First-principles data

Task: estimate the rev-vdW-DF2 result for Bi2FeAlO6 (Pmm2) ((001) biaxial strain, ε = +2%) (remark: not the ground state; doubtful).
Answer: hole mass (harmonic mean over directions) 2.457 m_e

Task: estimate the GLLB-SC result for GeMoN2F4 (Amm2) (remark: doubtful).
Answer: hole mass (harmonic mean over directions) 3.671 m_e

Task: estimate the PBE+D3(BJ) result for Cd2HgZnS4 (P3m1) (+1.6% biaxial strain in (0001), no Poisson relaxation).
Answer: hole mass (harmonic mean over directions) 0.252 m_e, energy relative to the unstrained cell 4.735 meV/atom and mean in-plane stress, positive in tension 1.898 GPa

Task: estimate the PBE result for GeTi2O6 (C2) (remark: doubtful).
Answer: hole mass (harmonic mean over directions) 2.445 m_e

Q: What does PBEsol give for Mg6ZnO7 (R-3m) (-0.75% biaxial strain in the (10-10) plane)?
A: The hole mass (harmonic mean over directions) is 1.624 m_e, the energy relative to the unstrained cell is 1.378 meV/atom and the mean in-plane stress, positive in tension is -2.861 GPa.

Q: What does PBE give for cubic perovskite cesium magnesium fluoride (-1.5% strain applied along the [111] axis)?
A: The hole mass (harmonic mean over directions) is 1.367 m_e, the energy relative to the unstrained cell is 1.182 meV/atom and the uniaxial stress, positive in tension is -1.671 GPa.

Task: estimate the PBE result for NaLaHf2O6 (P4/mmm) (at 6 GPa) (remark: doubtful).
Answer: hole mass (harmonic mean over directions) 1.652 m_e

Task: estimate the PBEsol result for ZrTiN2O (Cm).
Answer: hole mass (harmonic mean over directions) 0.842 m_e